DFT results

Compound, Space group, Case, Functional, Remark, Result, lab value
alpha-cristobalite GeO2, P41212, "(001) surface, 9.1 Å film", PBE+D3(BJ), -, E_vac − E_VBM 7.84 eV, -
indium mononitride, -, -, HSEsol, -, computed maximum bandgap in the neighbourhood of the Fermi energy 0.669 eV; computed ε(lowest unoccupied) − ε(highest occupied) 0.669 eV, band gap = 0.7 eV (approximate)
orthorhombic Mg3ZnSO3, Amm2, -, BLYP+D3, -, harmonic mean of the directional hole effective masses 0.547 m_e, -
MgZnGeO4, I212121, -, GGA-PBEsol, -, computed maximum bandgap in the neighbourhood of the Fermi energy 2.411 eV; computed ε(lowest unoccupied) − ε(highest occupied) 2.411 eV, -
tetragonal GeSi5, I-4m2, "(100) face, 3.9 Å film with H-terminated surfaces", HSE06@PBE, -, E_vac − E_VBM 5.48 eV, -
orthorhombic ordered Sn0.5Ge0.25Si0.25, Pmm2, -, PET-MAD-S 1.6 (machine-learned potential), -, G_H 28.71 GPa; Young's modulus (Voigt–Reuss–Hill average) 73.06 GPa, -
orthorhombic B3P2As, Imm2, "substitutional tellurium on the arsenic site, 1 of 5 replaced", SCAN, doubtful: it includes the strain energy of another functional's geometry, substitution energy E_sub 2.76 eV, -
tetragonal GaAl2N2As, I-4m2, "(100) face, 10.1 Å slab", r²SCAN, -, work function Φ 3.55 eV, -
monoclinic Pt3NiSi4, P2_1/m, "(010) face, 7.1 Å slab", r²SCAN, -, surface energy 1.64 J/m^2, -
monoclinic In3AlP3As, Pm, "neutral phosphorus-on-arsenic antisite defect, 32-atom simulation cell, with respect to the elemental phases", PBE+D3(BJ), doubtful: it includes the strain energy of another functional's geometry, E_f -0.03 eV, -
Zn3SSeTe, P3m1, "neutral Zn vacancy (next to 3 S and 1 Se), 24-atom cell", GGA-PBE, -, computed maximum bandgap in the neighbourhood of the Fermi energy 1.103 eV; computed ε(lowest unoccupied) − ε(highest occupied) 0.000 eV, -
half-Heusler TiCoAs, -, -, GGA-PBE, -, V/N 14.7 Å3/atom, -